First-principles data

The reaction Si-O + HBr → Si-Br + H-O of one molecule with one Si-O bond in Hf2Si2O5N2 (amorphous) (at one 1.61 Å bond picked for a low transition state, with the attacked Si bonded to 3 O and 1 N, and the leaving O to 2 Si at an angle of 176° to the bond) was studied in PBE0-D3(BJ) on r²SCAN+rVV10 geometries (remark: a learned potential made the glass), where its theoretical supercell bandgap at the Γ point prior to insertion of the molecule equals 4.96 eV and its theoretical E_g(Γ) of the cell in the reactant complex equals 4.98 eV.